DFT results

When a neutral V_Os center in osmium (Os) (P63/mmc, No. 194) (under +1.5% of biaxial strain in the (0001) plane, 36-atom cell, from the pure elements) is calculated with PBEsol, the defect formation energy is 3.61 eV.

When a neutral V_Si center (next to 1 Ge and 3 Sn) in ordered Si0.5Ge0.25Sn0.25 (P3m1, No. 156) (36-atom cell, from the pure elements) is calculated with PET-OMat-S (machine-learned potential), the defect formation energy is 1.34 eV.

We ran r2SCAN on a neutral H interstitial in TaNbO5 (Pm) (28-atom cell, from the pure elements) (remark: doubtful: it includes the strain energy of another functional's geometry) and found that its defect formation energy is 2.27 eV.

When a neutral He_i center in TiNbAlC (P-6m2, No. 187) (32-atom cell, from the pure elements) is calculated with PBEsol, the defect formation energy is 2.95 eV.

We ran MACE-MPA-0+D3(BJ) (machine-learned potential) on a neutral Te_Mg center (site 1 of 2) in Mg2CdZnTe4 (Pm, No. 6) (32-atom cell, from the pure elements) and found that its defect formation energy is 2.98 eV.

When a neutral V_Zr center in ZrPtSi2 (Pmc21, No. 26) (32-atom cell, from the pure elements) is calculated with PBEsol, the defect formation energy is 2.39 eV.

We ran r2SCAN on a neutral V_Mo center (site 3 of 4) in ordered MoS0.25Se1.75 (Cm, No. 8) (24-atom cell, from the pure elements) (remark: doubtful: it includes the strain energy of another functional's geometry) and found that its defect formation energy is 5.39 eV.

We ran MACE-MPA-0 (machine-learned potential) on a neutral S_C center in Ga2CS (R3m, No. 160) (28-atom cell, from the pure elements) and found that its defect formation energy is -1.63 eV.